crystal	space group	system	functional	result
galena (lead sulfide)	-	under +4.5% shear between [110] and [001]	r2SCAN+rVV10	energy relative to the unstrained cell 3.322 meV/atom; shear stress 0.903 GPa
MgCd3Zn2Se6	P3m1	+2.4% biaxial strain in the (11-20) plane	r2SCAN	energy relative to the unstrained cell 8.202 meV/atom; mean in-plane stress, positive in tension 2.089 GPa
ordered Mg0.4Cd0.6S	R-3m	under biaxial strain of +1% in the (10-10) plane	PBEsol	energy relative to the unstrained cell 1.730 meV/atom; mean in-plane stress, positive in tension 1.454 GPa
ordered Ga0.25Al0.75As0.5Sb0.5	P3m1	under +2.25% shear between [0001] and [11-20]	LDA	energy relative to the unstrained cell 1.062 meV/atom; shear stress 0.602 GPa
Mg2CuAlSe4	I-42m	under biaxial strain of -3% in the (100) plane	PET-OMAD-S (machine-learned potential)	energy relative to the unstrained cell 7.798 meV/atom; mean in-plane stress, positive in tension -1.793 GPa
Y2NiAg	Amm2	+4.5% shear strain between [001] and [100]	MACE-MPA-0 (machine-learned potential)	energy relative to the unstrained cell 4.683 meV/atom; shear stress 1.473 GPa
ordered Ta0.5Nb0.5Bi	Pmm2	under biaxial strain of -2% in the (010) plane	r2SCAN	energy relative to the unstrained cell 6.113 meV/atom; mean in-plane stress, positive in tension -2.315 GPa
Y5InN6	P2/m	under biaxial strain of +2.4% in the (010) plane	PET-OMat-S (machine-learned potential)	energy relative to the unstrained cell 15.89 meV/atom; mean in-plane stress, positive in tension 7.209 GPa
CsHO	Cmc21	+3% biaxial strain in the (001) plane, other dimensions held	r2SCAN	energy relative to the unstrained cell 4.421 meV/atom; mean in-plane stress, positive in tension 1.155 GPa
Ag2SnPbBr6	Cm	+2% biaxial strain in the (001) plane	r2SCAN	energy relative to the unstrained cell 1.508 meV/atom; mean in-plane stress, positive in tension 0.307 GPa
CsSnH	Ama2	under +1.5% shear between [010] and [100]	PET-MAD-S 1.6 (machine-learned potential)	energy relative to the unstrained cell 0.139 meV/atom; shear stress 0.073 GPa
Ca2AuBi	Fm-3m	under biaxial strain of -1.5% in the (001) plane	SOGGA	energy relative to the unstrained cell 4.050 meV/atom; mean in-plane stress, positive in tension -1.617 GPa
Ga4BAs5	I-4m2	+2% uniaxial strain along [100], other dimensions held	GFN1-xTB (tight binding)	energy relative to the unstrained cell 3.141 meV/atom; uniaxial stress, positive in tension 2.274 GPa
cadmium telluride	-	under biaxial strain of +2% in the (110) plane	r2SCAN	energy relative to the unstrained cell 5.779 meV/atom; mean in-plane stress, positive in tension 1.304 GPa
silica	P6322	under +1.12% shear between [11-20] and [1-100]	WC	energy relative to the unstrained cell -1.897 meV/atom; shear stress 0.539 GPa
Sn3Ge8Pb	P3m1	under biaxial strain of -0.75% in the (11-20) plane	r2SCAN+rVV10	energy relative to the unstrained cell 1.275 meV/atom; mean in-plane stress, positive in tension -1.022 GPa
ZrMnCoGe	F-43m	under biaxial strain of -1.5% in the (001) plane	r2SCAN	energy relative to the unstrained cell 7.329 meV/atom; mean in-plane stress, positive in tension -5.887 GPa
LiNbO3-type zinc metatitanate	R3c	under biaxial strain of +3% in the (0001) plane	MACE-MPA-0 (machine-learned potential)	energy relative to the unstrained cell 20.05 meV/atom; mean in-plane stress, positive in tension 9.877 GPa
barium zincate	Cmcm	under biaxial strain of +2% in the (010) plane	PET-OMAD-S+D3(BJ) (machine-learned potential)	energy relative to the unstrained cell 6.011 meV/atom; mean in-plane stress, positive in tension 3.120 GPa
MgTl2SiSe4	I-42m	+2% biaxial strain in the (001) plane	SCAN	energy relative to the unstrained cell 3.511 meV/atom; mean in-plane stress, positive in tension 1.052 GPa
tantalum pentoxide	Cmmm	under biaxial strain of +2.4% in the (010) plane	r2SCAN	energy relative to the unstrained cell 25.37 meV/atom; mean in-plane stress, positive in tension 11.81 GPa
RbK5P2	P3m1	+1.5% biaxial strain in the (0001) plane	Hartree-Fock	energy relative to the unstrained cell 1.862 meV/atom; mean in-plane stress, positive in tension 0.486 GPa
K2CoF2Br2	C2/m	under biaxial strain of -1% in the (001) plane	CHGNet 0.3.0 (machine-learned potential)	energy relative to the unstrained cell 0.434 meV/atom; mean in-plane stress, positive in tension -0.292 GPa
HgZnSeS	Cc	+1.2% uniaxial strain along [010]	MACE-MPA-0 (machine-learned potential)	energy relative to the unstrained cell 0.577 meV/atom; uniaxial stress, positive in tension 0.616 GPa